Computed values

HSE06, with the vacuum from r2SCAN predicts that a CdInAlTe₄(100) slab (I-4, tetragonal) has a HSE06 ionization potential of 6.33 eV and an electron affinity (EA) from the HSE06 hybrid functional of 4.15 eV.